DFT results

Within r²SCAN+rVV10, Rb$_2$CoTe$_2$ [Ibam] is found to have a maximum on-site magnetic moment of 2.29 μB and a net magnetization of 0.00 T.

Within DFT-PBE, CsRb$_6$GdO$_5$ [R3] is found to have a maximum on-site magnetic moment of 6.74 μB, a net magnetization of 0.22 T and a min(E$_{non}$-FM) − E$_{FM}$ of 0.0 meV per magnetic atom.

Ca2Tb3GaSi2 [Cmcm] was studied in DFT (r2SCAN) (remark: 4f moments left out), where its magnetic moment equals 0.0 μ_B/atom.

As$_2$Te [P2/c] was studied in r²SCAN+D4, where its density ρ equals 5.04 g/cm^3 and its energy above the convex hull of competing phases equals 57 meV per atom.